DFT results

tetragonal SnGeSi6 (space group I-4, No. 82) (3 + 3 superlattice) was studied in HSE, where its calculated band gap equals 0.99 eV.
Within PET-OMAD-S (machine-learned potential), triclinic Ag2SnAsS4 (space group P1, No. 1) is found to have a formation energy of -0.19 eV per atom.
Within DFT-LDA, HgZn2SeTe2 (space group C222) is found to have a density of states within about 0.4 eV of the Fermi level of 0.056 states/eV per atom.
Within r²SCAN, orthorhombic YLuCr2O8 (space group Pmma, No. 51) (2 + 2 superlattice) is found to have a net magnetic moment of 0.17 μB per atom.
Within r²SCAN, hexagonal AgAu6In (space group P-6m2, No. 187) is found to have a volume of 17.9 Å³ per atom.
Within GGA-PBEsol, orthorhombic CrFeIr2 (space group Pmm2, No. 25) is found to have a volume of 12.3 Å³ per atom.
tetragonal Pt2AuIn (space group I4/mmm, No. 139) was studied in SevenNet-l3i5 (machine-learned potential), where its formation energy equals -0.32 eV per atom.
orthorhombic Cs2BaSrSb2 (space group Pmma, No. 51) (2 + 2 superlattice) was studied in HSE, where its hole mass (harmonic mean over directions) equals 1.257 m_e.
trigonal Na2SrSe2 (space group P-3m1, No. 164) was studied in r²SCAN, where its formation energy equals -1.70 eV per atom.
cubic Mo6RhGa (space group Pm-3, No. 200) was studied in r2SCAN+rVV10 (remark: doubtful: it includes the strain energy of another functional's geometry), where its formation energy equals -0.08 eV per atom.
tetragonal Zr4SiGe (space group P4/nbm, No. 125) (1 + 1 superlattice) was studied in BLYP (remark: doubtful: it includes the strain energy of another functional's geometry), where its formation energy equals -0.60 eV per atom.
Within r²SCAN, tetragonal Ti2ZnCdMg4 (space group P4/mmm, No. 123) (1 + 1 superlattice) (remark: not the ground state) is found to have a spin polarisation near the Fermi level of -3.20 % and a largest spin moment on one atom of 1.415 μB.
Within GGA-PBEsol, rhombohedral Ti2Al3Pt3 (space group R-3m, No. 166) (1 + 1 superlattice) is found to have a formation energy of -0.77 eV per atom.
Within GGA-PBEsol, UCuSn (space group P63/mmc) is found to have a net magnetic moment of 0.83 μB per atom.
Ta3Nb3Pt2 (space group R32) (1 + 1 superlattice) was studied in GGA-PBEsol, where its volume equals 16.9 Å³ per atom.
NbIrSi (space group F-43m) was studied in HSE, where its shear modulus (Hill average) equals 99.05 GPa, its Young's modulus (Hill average) equals 259.6 GPa, its elastic constant C11 equals 329.6 GPa, its elastic constant C12 equals 177.6 GPa, its elastic constant C44 equals 118.3 GPa and its Poisson's ratio (Hill average) equals 0.310.
orthorhombic MoW3 (space group Immm, No. 71) was studied in GGA-PBEsol, where its formation energy equals -0.01 eV per atom.
Within HSE, tetragonal CaAu3Ga (space group I4mm, No. 107) is found to have a calculated band gap of 0.00 eV.
orthorhombic TiCoCu (space group Cmcm, No. 63) was studied in r²SCAN, where its volume equals 12.4 Å³ per atom.
tetragonal RhAuIn4 (space group P4/mmm, No. 123) was studied in PET-MAD-S 1.6 (machine-learned potential), where its volume equals 22.4 Å³ per atom.
tetragonal Os8AlGa (space group P4/n, No. 85) (2 + 2 superlattice) was studied in PET-MAD-S 1.6 (machine-learned potential), where its bulk modulus equals 321 GPa.
tetragonal YbPdPtPb (space group P4/mmm, No. 123) (1 + 1 superlattice) was studied in SCAN, where its reflectance at 589 nm equals 64.56 %, its refractive index at 589 nm equals 2.409, its extinction coefficient at 589 nm equals 3.945, its refractive index at 193 nm equals 1.263 and its extinction coefficient at 193 nm equals 1.794.
Within r²SCAN, orthorhombic SrMg2Au (space group Cmcm, No. 63) is found to have a formation energy of -0.51 eV per atom.
Within GGA-PBEsol, monoclinic Sn3Pb3SeSTe4 (space group Pm, No. 6) (1 + 1 superlattice) is found to have a volume of 30.2 Å³ per atom.